Simulation summary

A gain peak (mostly the Si-H stretch of SiH bonded to three Si) in the infrared difference spectrum (after less before, reacting groups only, field normal to the surface, 20 cm-1 line width) of the step NH3(g) → NH2* + H* (at two bonded surface atoms (bare Si and bare Si)) on otherwise hydrogen-terminated Si(110) surface (1.3 nm² cell) was studied in r²SCAN+rVV10 (remark: not checked against measurements; this method's intensities are noisy on Si and Ge, and weak ones by twofold or more; the product may have lower forms), where its ΔIIR gained per cell (equal-height single line) equals 9.0 km/mol.